DFT results

## c-BN, O on the N site (O_N), charge 0, spin 1/2, about Td symmetry, nucleus: B with 3 N at 1.53 Å and 1 O at 1.65 Å, with the most spin, mean of 4 alike
HSE06 hybrid DFT results
remark: this charge is never the stable one; may not be the lowest state of this charge; not fully relaxed; the cell is far too small for this state
¹¹B quadrupolar coupling constant CQ: 2.15 MHz
asymmetry parameter η: 0.00
Voronoi spin population of the atom: 0.036 electrons
s-orbital spin population in the atom's PAW sphere: 0.002 electrons
l = 1 component of the spin population in the atom's PAW sphere: 0.020 electrons